compound, space group, case, method, remark, magnetic moment [μB per atom]
Co4Ni5, "I4/mmm, tetragonal", "(001) surface plane, 5.2 Å thin film", r2SCAN meta-GGA, -, 1.3
FeIr4Zn, -, "(110) film, t ≈ 8 Å, outermost Fe atoms replaced with Os", BEEF-vdW, -, 0.2
MnCo4Al3, "R-3m, rhombohedral", -, DFT (PBEsol), -, 0.5
Ti2RuFe2IrZn2, P-4m2, -, r2SCAN meta-GGA, doubtful, 0.4
Fe2Co3Pd3, "P3m1, trigonal", "(11-20) surface plane, 6.6 Å thin film", DFT (PBEsol), -, 1.5
V2Mn3Al, "P4/mmm, tetragonal", "(101) surface plane, 8.2 Å thin film", r2SCAN+rVV10, doubtful, 1.4
IrCo2NiGa4, "R-3m, rhombohedral", -, DFT (PBEsol), -, 0.2
RuCoNi2, "R-3m, rhombohedral", -, mTASK, -, 1.0